{"compound": "RhPCl2", "system": "Te substituting for P in a sheet, 1 in 9", "method": "MACE-MPA-0+D3(BJ) (machine-learned potential)", "substitution energy [eV]": 0.9}
{"compound": "CuAl2AsSe2", "space_group": "I-4m2", "system": "(100) surface, 7.9 Å film", "method": "r2SCAN", "E_vac − E_CBM [eV]": 4.3}
{"compound": "intermetallic Ca₂Au₄Ga₃Sn", "space_group": "No. 21", "method": "r2SCAN+SOC", "density of states within about 0.4 eV of the Fermi energy [states/eV per atom]": 0.375}
{"compound": "(100)-oriented intermetallic TiV₆Mn₂ surface", "space_group": "No. 12", "system": "17.6 Å thick", "method": "r2SCAN", "vacuum work function [eV]": 4.1}
{"compound": "LiSrAs (lithium strontium arsenide)", "space_group": "No. 62", "system": "(010) facet, 9.0 Å thick", "method": "PBEsol", "surface energy σ [J m⁻²]": 0.8}
{"compound": "CuBC4N4", "space_group": "P-43m", "system": "Hf substituting for Cu, 1 in 4", "method": "LDA", "remark": "doubtful: it includes the strain energy of another functional's geometry", "substitution energy [eV]": -0.1}
{"compound": "chalcopyrite copper gallium diselenide", "system": "vanadium atom occupying a gallium lattice site, substitution level 1/8", "method": "SOGGA", "remark": "doubtful: it includes the strain energy of another functional's geometry", "substitution energy [eV]": 0.8}
{"compound": "Sr4PbS5", "space_group": "I4/mmm", "system": "(100) surface, 6.3 Å film", "method": "PBEsol", "surface energy σ [J m⁻²]": 0.9}
{"compound": "Na₃HoCl₆ (sodium holmium chloride)", "space_group": "No. 14", "system": "(001) facet, 5.0 Å thick", "method": "PET-OMat-S (machine-learned potential)", "surface energy σ [J m⁻²]": 0.2}
{"compound": "Fe3Al", "space_group": "Fm-3m", "method": "LDA (VWN)", "density of states within about 0.4 eV of the Fermi energy [states/eV per atom]": 1.105, "spin polarisation near the Fermi level [%]": -25.78, "largest single-site spin moment (m_max) [Bohr magnetons]": 2.392, "lab value": "ordered moment 1.46 μB (D03, for Fe, Fe1 site)"}
{"compound": "silver aluminum telluride", "space_group": "No. 122", "system": "ruthenium atom occupying a silver lattice site, substitution level 1/8", "method": "HSE06", "substitution energy [eV]": 1.8}
{"compound": "MnCu3Al6", "space_group": "P3m1", "method": "HSE06", "magnetic moment [μB per atom]": 0.2}
{"compound": "C15 Co₂Nb", "space_group": "No. 227", "method": "r2SCAN", "density of states within about 0.4 eV of the Fermi energy [states/eV per atom]": 1.433}
{"compound": "(110)-oriented rutile vanadium dioxide surface", "system": "9.6 Å thick", "method": "PBEsol", "surface energy σ [J m⁻²]": 0.6}
{"compound": "Sc₃GeN", "space_group": "No. 63", "system": "hafnium atom occupying a scandium lattice site (14-fold site), substitution level 1/18", "method": "HSE06", "density of states within about 0.4 eV of the Fermi energy [states/eV per atom]": 0.429}
{"compound": "intermetallic Au₂Ag₇", "space_group": "No. 189", "system": "platinum atom occupying a silver lattice site (11-fold site), substitution level 1/21", "method": "r2SCAN", "length of lattice vector a [angstrom]": 8.024, "lattice parameter c [angstrom]": 2.813, "mean dopant–neighbour distance over the 11 closest atoms [angstrom]": 2.823, "volumetric strain based on volume per atom [%]": -0.454}